half-Heusler ScPtSb | HSE06 + spin-orbit coupling | undoped Seebeck coefficient at 600 K: 301 uV/K | undoped Seebeck coefficient at 900 K: 178 uV/K
Cu1 F6 Nb1 in Fm-3m | r2SCAN + spin-orbit coupling (remark: The undoped crystal's own electrons and holes change the coefficient by 10 μV/K or more up to 10¹⁹ per cm³ at 600 K and up to 10²⁰ at 900 K, and the second set's often at heavier doping and lower temperature too. Those values hang on the gap, and on giving electrons and holes the same relaxation time. r2SCAN usually makes a gap too narrow. HSE06 gives these bands a gap of 1.89 eV) | undoped Seebeck coefficient at 300 K: 542 uV/K | undoped Seebeck coefficient at 600 K: 399 uV/K | undoped Seebeck coefficient at 900 K: 300 uV/K
rock salt AgF in Fm-3m | r2SCAN + spin-orbit coupling (remark: The undoped crystal's own electrons and holes change the coefficient by 10 μV/K or more up to 10²¹ per cm³ at 300 K, up to 10²¹ at 600 K and up to 10²¹ at 900 K, and the second set's often at heavier doping and lower temperature too. Those values hang on the overlap, and on giving electrons and holes the same relaxation time. r2SCAN can close a real gap. HSE06 gives these bands a gap of 1.31 eV) | undoped Seebeck coefficient at 300 K: 38 uV/K | undoped Seebeck coefficient at 600 K: 21 uV/K | undoped Seebeck coefficient at 900 K: 10 uV/K
Ta2NiSe7 in C2/m | HSE06 + spin-orbit coupling | Seebeck coefficient S of the undoped material in its most conductive direction at 300 K: -22 uV/K | Seebeck coefficient S of the undoped material in its most conductive direction at 600 K: -26 uV/K | Seebeck coefficient S of the undoped material in its most conductive direction at 900 K: -28 uV/K | thermopower S at 300 K (undoped, direction of second-highest electrical conductivity): 24 uV/K | thermopower S at 600 K (undoped, direction of second-highest electrical conductivity): 51 uV/K | thermopower S at 900 K (undoped, direction of second-highest electrical conductivity): 78 uV/K
Ag2 Ge1 Hg1 Se1 Te3 in Cm | HSE06 + spin-orbit coupling | 300 K undoped thermopower along the axis of third-highest σ: -454 uV/K | 600 K undoped thermopower along the axis of third-highest σ: -288 uV/K | 900 K undoped thermopower along the axis of third-highest σ: -212 uV/K
Bi1 Lu3 O3 in C2/m | r2SCAN + spin-orbit coupling (remark: The undoped crystal's own electrons and holes change the coefficient by 10 μV/K or more up to 10¹⁸ per cm³ at 300 K, up to 10¹⁹ at 600 K and up to 10²⁰ at 900 K, and the second set's often at heavier doping and lower temperature too. Those values hang on the gap, and on giving electrons and holes the same relaxation time. r2SCAN usually makes a gap too narrow. HSE06 gives these bands a gap of 0.48 eV) | undoped Seebeck coefficient at 300 K: 446 uV/K | undoped Seebeck coefficient at 600 K: 271 uV/K | undoped Seebeck coefficient at 900 K: 216 uV/K
Ba4 O1 Sn2 in P2₁/m | HSE06 + spin-orbit coupling | Seebeck coefficient S of the undoped material in its most conductive direction at 300 K: -15 uV/K | Seebeck coefficient S of the undoped material in its most conductive direction at 600 K: -41 uV/K | Seebeck coefficient S of the undoped material in its most conductive direction at 900 K: -43 uV/K | thermopower S at 300 K (undoped, direction of second-highest electrical conductivity): -14 uV/K | thermopower S at 600 K (undoped, direction of second-highest electrical conductivity): 30 uV/K | thermopower S at 900 K (undoped, direction of second-highest electrical conductivity): 50 uV/K
hexagonal diamond Si in P6₃/mmc | r2SCAN + spin-orbit coupling (remark: The undoped crystal's own electrons and holes change the coefficient by 10 μV/K or more up to 10¹⁸ per cm³ at 600 K and up to 10¹⁹ at 900 K, and the second set's often at heavier doping and lower temperature too. Those values, of which some even have their sign reversed, hang on the gap, and on giving electrons and holes the same relaxation time. r2SCAN usually makes a gap too narrow. HSE06 gives these bands a gap of 0.95 eV) | undoped Seebeck coefficient at 300 K: -289 uV/K | undoped Seebeck coefficient at 600 K: -187 uV/K | undoped Seebeck coefficient at 900 K: -156 uV/K